DFT results

InGaZnO4 (amorphous), Zn atom (bonded to 4 O; 2.98 Å from the defect) at interstitial H (charge +1; as a hydroxyl; nearest metals Ga at 2.4 Å, Zn at 2.5 Å, Zn at 2.7 Å, Zn at 2.8 Å and Ga at 3.0 Å) | HSE06 on r2SCAN geometries (remark: such values missed their lab check; a learned potential made the glass) | nuclear quadrupole coupling constant C_Q of ⁶⁷Zn -15.1 MHz